First-principles data

amorphous multicomponent oxide with In, Ga and Zn cations in a mole ratio of 5:1:6, O atom (bonded to 2 In and 2 Zn; 3.55 Å from the defect) at interstitial H (charge -1; as a hydroxyl; nearest metals In at 2.7 Å, Zn at 2.7 Å, Ga at 2.8 Å, Zn at 2.8 Å and Zn at 3.3 Å) by r²SCAN (remark: not checked against measurements; a learned potential made the glass; it may ionize in a larger cell; metals trap two of the electrons, and in HSE06 such forms are almost never as stable as charge +1; without the cell's charged background, about 0.2 eV higher per unit of positive charge; with the core hole its sign may differ) → O 1s XPS binding energy shift (initial-state approximation) referenced to the mean of all O sites in the defect-free film -0.52 eV, O 1s BE shift (initial state only, same atom, defective minus pristine) -0.51 eV